Computed values

At the r²SCAN level, strontium rhodium zinc boride (SrRh2Zn2B) in P4/mmm shows a spectral reflectance R(λ) at 450 nm of 42 %, a spectral reflectance R(λ) at 550 nm of 41 %, a spectral reflectance R(λ) at 633 nm of 46 % and a spectral reflectance R(λ) at 650 nm of 48 %.

According to r²SCAN, RuCuZnAl in Pmmm has a spectral reflectance R(λ) at 450 nm of 40 %, a spectral reflectance R(λ) at 550 nm of 45 %, a spectral reflectance R(λ) at 633 nm of 51 % and a spectral reflectance R(λ) at 650 nm of 52 %.

According to r²SCAN, MgIr2Sn in Fm-3m has a spectral reflectance R(λ) at 450 nm of 51 %, a spectral reflectance R(λ) at 550 nm of 46 %, a spectral reflectance R(λ) at 633 nm of 47 % and a spectral reflectance R(λ) at 650 nm of 48 %.

At the r2SCAN+rVV10 level, magnesium bismuth antimonide (Mg5BiSb2) in Immm shows a spectral reflectance R(λ) at 450 nm of 43 %, a spectral reflectance R(λ) at 550 nm of 43 %, a spectral reflectance R(λ) at 633 nm of 46 % and a spectral reflectance R(λ) at 650 nm of 46 %.

At the r2SCAN+rVV10 level, nickel indium zirconium telluride (NiInZrTe3) in P21/m shows a spectral reflectance R(λ) at 450 nm of 43 %, a spectral reflectance R(λ) at 550 nm of 43 %, a spectral reflectance R(λ) at 633 nm of 43 % and a spectral reflectance R(λ) at 650 nm of 43 %.

According to r²SCAN, iron iridium silicide (Fe2IrSi) in Immm has a spectral reflectance R(λ) at 450 nm of 49 %, a spectral reflectance R(λ) at 550 nm of 50 %, a spectral reflectance R(λ) at 633 nm of 53 % and a spectral reflectance R(λ) at 650 nm of 53 %.

At the r²SCAN level, sodium thallium nitride (NaTlN) in C2/m shows a spectral reflectance R(λ) at 450 nm of 61 %, a spectral reflectance R(λ) at 550 nm of 62 %, a spectral reflectance R(λ) at 633 nm of 62 % and a spectral reflectance R(λ) at 650 nm of 62 %.

According to r²SCAN, the Yb-Ni-Ga compound YbNiGa in Pnma has a spectral reflectance R(λ) at 450 nm of 56 %, a spectral reflectance R(λ) at 550 nm of 56 %, a spectral reflectance R(λ) at 633 nm of 57 % and a spectral reflectance R(λ) at 650 nm of 57 %.

At the r²SCAN level, C15 LaMg2 shows a spectral reflectance R(λ) at 450 nm of 56 %, a spectral reflectance R(λ) at 550 nm of 69 %, a spectral reflectance R(λ) at 633 nm of 70 % and a spectral reflectance R(λ) at 650 nm of 69 %.

According to r²SCAN, the Sc-Rh-Ag compound Sc4RhAg in F-43m has a spectral reflectance R(λ) at 450 nm of 50 %, a spectral reflectance R(λ) at 550 nm of 60 %, a spectral reflectance R(λ) at 633 nm of 57 % and a spectral reflectance R(λ) at 650 nm of 56 %.

At the r²SCAN level, the Nb-Ru-Au compound NbRu2Au in P4/mmm shows a spectral reflectance R(λ) at 450 nm of 65 %, a spectral reflectance R(λ) at 550 nm of 66 %, a spectral reflectance R(λ) at 633 nm of 66 % and a spectral reflectance R(λ) at 650 nm of 66 %.

At the r²SCAN level, the Mg-Hf-Pd-Zn compound MgHfPdZn in F-43m shows a spectral reflectance R(λ) at 450 nm of 40 %, a spectral reflectance R(λ) at 550 nm of 40 %, a spectral reflectance R(λ) at 633 nm of 49 % and a spectral reflectance R(λ) at 650 nm of 53 %.